DFT results

Within PBEsol, VTaC2 (P-6) (under 10 GPa) (remark: doubtful: the average over energy may be far from the value at the Fermi level itself, and can even change the other way) is found to have a mean density of states in a window of roughly ±0.4 eV centred on EF of 0.460 states/eV per atom. Within PBE, Zn2HfSnO6 (R3) (+1.5% shear strain between [0001] and [11-20]) is found to have an avg. NN distance rNN of 2.004 Å, a distance from tin to the closest atom in its first coordination shell of 2.072 Å and a d_max from Sn to its first coordination shell of 2.119 Å. cubic SrHfO3 (Pm-3m) was studied in SevenNet-0 (machine-learned potential), where its mean atomic volume equals 14.2 Å^3/atom. Fe7Mn (Cmmm) was studied in PBE, where its density ρ equals 8.192 g/cc, its avg. NN distance rNN equals 2.442 Å, its unit cell dimension a equals 2.818 Å, its unit cell dimension b equals 3.993 Å, its c equals 16.06 Å and its average of the 8 shortest interatomic distances from the Mn site equals 2.441 Å.